Computed values

According to HSE06, monoclinic BiInO$_4$ in P2/c (carriers: electrons) (remark: or more) has a minimum vertical separation between the two lowest conduction bands near the CBM (HSE06) of 3 eV.
According to HSE06, ZnAl2O4 spinel in Fd-3m (remark: or more) has a minimum vertical separation between the two lowest conduction bands near the CBM (HSE06) of 3 eV.
At the HSE06 level, monoclinic ordered Hg$_{0.5}$Cd$_{0.5}$O in C2/m (remark: or more) shows a minimum vertical separation between the two lowest conduction bands near the CBM (HSE06) of 3 eV.
According to HSE06, orthorhombic AlSbO$_4$ in Cmmm (remark: or more) has a minimum vertical separation between the two lowest conduction bands near the CBM (HSE06) of 3 eV.
At the HSE06 level, tetragonal Ag$_2$HgSiO$_4$ in I$\bar{4}$ (remark: or more) shows a minimum vertical separation between the two lowest conduction bands near the CBM (HSE06) of 3 eV and a min[E$_{CB2}$(k) − E$_{CB1}$(k)] for k near the CBM (HSE06, up to 5 eV) of 5.00 eV.
At the HSE06 level, InOF in Fddd (remark: or more) shows a minimum vertical separation between the two lowest conduction bands near the CBM (HSE06) of 3 eV.
At the HSE06 level, monoclinic Ca$_2$Sn$_3$O$_8$ in C2/m (remark: or more) shows a minimum vertical separation between the two lowest conduction bands near the CBM (HSE06) of 3 eV.